r²SCAN+rVV10 run on yttrium-substituted tetragonal ZrO2 (P42/nmc) with a cation doping level of 12.5%, a compensating vacancy concentration of 3.12% of O sites and sequential dopant filling of adjacent cation layers parallel to (010) of the ferroelectric phase, stress-free, Zr28Y4O62 cell (remark: this method missed its lab check; the tetragonal cell is distorted, and is tetragonal only on average) finished: mean strain-clamped static permittivity, electronic plus ionic = 32.9, smallest principal static relative permittivity, strain-clamped = 26.1, intermediate principal static κ at fixed strain = 33.2, maximum principal value of the clamped static dielectric tensor (constant strain) = 39.5